{"formula": "Mg4Te3S", "sg": "Cm", "xc": "DFT-PBEsol", "electron effective mass [electron masses]": 0.23}